First-principles data

When TlMn2SnO6 (space group #1) is calculated with r2SCAN+U, the VB1–VB2 splitting in the spin channel of the VBM is 0.09 eV. When MoO(PO4) (space group #2) is calculated with r2SCAN+U, the VB1–VB2 splitting in the spin channel of the VBM is 0.07 eV.